formula & case & functional & remark & result \\
\hline
N-for-O substitution in the Ru(0001)/a-SiO₂/Ru(0001) stack (excess O: 1.1 nm⁻²) & in the a-SiO₂ dielectric, 6.9 Å from the terminating plane of the electrode at interface 1, first shell of 2 Si, density per area 10.5×10¹³ cm⁻² & LAK & one site in one model; not checked against measurements & formation energy at the metal gate Fermi level, chemical potentials from N₂ and O₂ molecules 4.93 eV \\
an O vacancy near the interface of orthorhombic Hf0.5Zr0.5O2(100) on amorphous SiO2 & 0.7 Å into the orthorhombic Hf0.5Zr0.5O2 from interface 1, total charge +2, reaction: H in the O vacancy + H on a nearby anion → the vacancy + H2 & HSE06 + transition-state theory with a kT/h prefactor & one path at one site in one model; not checked against measurements & order of magnitude, log10(k/s⁻¹), of the forward rate with zero-point vibrational energy correction at 125 °C 0.2; order of magnitude, log10(k/s⁻¹), of the forward rate with zero-point vibrational energy correction at 400 °C 5.6; base-10 logarithm of the reverse rate constant (s⁻¹) including zero-point energy at 125 °C 10.5; base-10 logarithm of the reverse rate constant (s⁻¹) including zero-point energy at 400 °C 11.7 \\